Simulation summary

r²SCAN+D3(BJ) gives HfH2SeS (space group C2/m) a formation enthalpy of -1.01 eV per atom. r2SCAN predicts that Nb2MnVPt4 (space group Cmmm) has a formation enthalpy of -0.65 eV per atom. PBEsol predicts that K2NaRbAg2Bi2 (space group Pm) has a formation enthalpy of -0.28 eV per atom. WC predicts that LiLaSTe (space group P3m1) has a formation enthalpy of -1.64 eV per atom. HSE06 gives AgCu2Al4 (space group Cmmm) a formation enthalpy of -0.07 eV per atom. PET-OMAD-S (machine-learned potential) gives TlAlNP (space group Pmc21) a formation enthalpy of -0.20 eV per atom. r²SCAN+D3(BJ) gives MgSiAs2 (magnesium silicon arsenide) (space group Pna21) (remark: doubtful: it includes the strain energy of another functional's geometry) a formation enthalpy of -0.41 eV per atom. MACE-MPA-0 (machine-learned potential) gives TiRuAgPt (space group Pmmm) a formation enthalpy of -0.29 eV per atom. HSE06 gives W2Mo4RuRh (space group Pmmm) (remark: doubtful: it includes the strain energy of another functional's geometry) a formation enthalpy of 0.09 eV per atom. SCAN predicts that Mg2V4CN (space group P-3m1) has a formation enthalpy of -0.47 eV per atom. HSE06 predicts that Fe2Zn2OS3 (space group C222) has a formation enthalpy of -0.98 eV per atom. PBEsol predicts that TaV2W3C3 (space group P3m1) has a formation enthalpy of -0.35 eV per atom. LDA gives NaGeH3 (sodium germyl) (space group P21/m) a formation enthalpy of -0.14 eV per atom. PBEsol predicts that Cu3ZnGa2 (space group P4/mmm) has a formation enthalpy of -0.06 eV per atom. r²SCAN+rVV10 gives ordered In0.5Al1.5O3 (space group Cm) a formation enthalpy of -2.92 eV per atom. LDA predicts that Heusler TiRu2Sn (space group Fm-3m) has a formation enthalpy of -0.58 eV per atom. HSE06 gives LaCuAl5 (space group P4/mmm) (remark: doubtful: it includes the strain energy of another functional's geometry) a formation enthalpy of -0.25 eV per atom. PBEsol gives Hf5ZrC (space group Cm) a formation enthalpy of -0.25 eV per atom. LDA gives CsGaCdBr6 (space group P312) a formation enthalpy of -1.31 eV per atom. PBEsol predicts that Au2CdSiSe2Te2 (space group Fmm2) has a formation enthalpy of -0.12 eV per atom. r2SCAN gives InGa3P3Sb (space group R3m) a formation enthalpy of -0.35 eV per atom. HSE06 gives LaAu2Cd (space group Fm-3m) (remark: doubtful: it includes the strain energy of another functional's geometry) a formation enthalpy of -0.66 eV per atom. WC predicts that KIrO2 (space group P63/mmc) has a formation enthalpy of -0.99 eV per atom. LDA gives Ca2La4Pb2ON (space group I4/mmm) (remark: doubtful: it includes the strain energy of another functional's geometry) a formation enthalpy of -1.37 eV per atom. MACE-MPA-0 (machine-learned potential) gives RbKLi2Se2 (space group P4mm) a formation enthalpy of -1.21 eV per atom. HSE06 predicts that NbMoNiAl (space group F-43m) has a formation enthalpy of -0.16 eV per atom. RPA@r²SCAN predicts that RbLiCdO2 (space group P3m1) has a formation enthalpy of -1.47 eV per atom. PET-MAD-S 1.6 (machine-learned potential) predicts that Sn2Ge5C (space group R3m) has a formation enthalpy of 0.45 eV per atom. LDA gives AgAlS2 (space group R3m) (remark: doubtful: it includes the strain energy of another functional's geometry) a formation enthalpy of -0.78 eV per atom. r²SCAN+rVV10+SOC predicts that Pb3Bi2Se6 (space group R-3m) has a formation enthalpy of -0.46 eV per atom. PBEsol gives Ga2SiTe (space group I-42d) a formation enthalpy of -0.11 eV per atom. HSE06 predicts that LuZn2In (space group Fm-3m) has a formation enthalpy of -0.24 eV per atom.